Simulation summary

Task: estimate the HISS+SOC result for the (001) surface of Bi3GaO6 (P2_1/c, no. 14) (16.2 Å slab).
Answer: theoretical lowest direct band-gap energy E_dir 3.235 eV

Task: estimate the DFT (PBEsol) result for the point defect Sb_{As}⁰ (site 2 of 6) in ordered Ga0.75Al0.25As0.75Sb0.25 (R3m, no. 160) (48-atom simulation cell, with respect to the elemental phases).
Answer: formation energy 0.45 eV

Task: estimate the HSE06 hybrid DFT result for the (11-20) surface of ordered Mg0.2Cd0.4Hg0.4Te (R3m, no. 160) (4.6 Å slab).
Answer: theoretical lowest direct band-gap energy E_dir 2.512 eV

Task: estimate the r2SCAN meta-GGA result for a neutral S interstitial in NpS (Fm-3m) (32-atom cell).
Answer: density of states within about 0.4 eV of the Fermi energy 0.591 states/eV per atom, spin polarization P close to the Fermi level 24.61 %, net magnetic moment of the simulation cell (spin only) 67.58 μ_B and largest local spin magnetic moment μ_spin 3.683 μ_B

Q: What does PET-MAD-S 1.6 (machine-learned potential) give for Y2PtTe (R-3m)?
A: The elastic stiffness constant C44 is 30.40 GPa, the polycrystalline Poisson's ratio ν (Hill average) is 0.324, the aggregate compressional wave velocity V_P is 3.593 km s⁻¹, the transverse wave speed c_T in a polycrystalline solid is 1.833 km s⁻¹ and the Θ_D (elastic) is 202.8 K.

Q: What does OFR2 give for Pb2GeTeSe2 (C2/m, no. 12)?
A: The V/N is 27.6 Å³/atom.

Task: estimate the DFT (PBEsol) result for the (101) surface of Sr3Co2O4Cl2 (I4/mmm, no. 139) (3.8 Å slab).
Answer: net magnetization 0.55 Bohr magnetons per atom

Task: estimate the r2SCAN meta-GGA result for the point defect Ti_{Mg}⁰ (site 2 of 2) in Mg7TiH16 (Fm-3m, no. 225) (supercell size: 24 atoms).
Answer: density of states within about 0.4 eV of the Fermi energy 0.098 states/eV per atom, net magnetic moment of the simulation cell (spin only) 2.273 μ_B and largest local spin magnetic moment μ_spin 0.637 μ_B

Q: What does MS-B86bl give for Si8P7N (Cm, no. 8)?
A: The hole conductivity effective mass (directional harmonic mean) is 0.433 m_e and the median optical transition energy is 4.267 eV.

Q: What does optPBE-vdW give for Nb3Mn2Co7 (C2/m)?
A: The density of states within about 0.4 eV of the Fermi energy is 1.422 states/eV per atom, the spin polarization P close to the Fermi level is -10.08 % and the largest local spin magnetic moment μ_spin is 2.188 μ_B.

Task: estimate the HSE06 hybrid DFT result for the (001) surface of KAuI4 (P2_1/c, no. 14) (20.3 Å slab).
Answer: theoretical lowest direct band-gap energy E_dir 1.273 eV

Q: What does r2SCAN meta-GGA give for a (100)-oriented film of CeCoGeH (thickness ≈ 10 Å)?
A: The work function is 3.27 eV.

Task: estimate the DFT (PBEsol) result for WN2 (Fd-3m, no. 227).
Answer: theoretical largest spacing between adjacent energy levels near the Fermi level 0.706 eV and theoretical occupied-unoccupied gap 0.706 eV

Q: What does HSE12s give for the (100) surface of Ga3Al2N2P3 (I-4m2, no. 119) (7.2 Å slab)?
A: The EA is 3.97 eV.

Task: estimate the r2SCAN+rVV10 result for Sb substituting for Mo (site 2 of 3) in TaMo3Se6Te2 (P3m1) (1 in 9).
Answer: ΔE_sub 3.71 eV

Q: What does r2SCAN+rVV10 give for gamma-ZrH (P42/mmc) (remark: doubtful)?
A: The mean magnitude of the group velocity on the Fermi surface is 3.460 10⁵ m/s.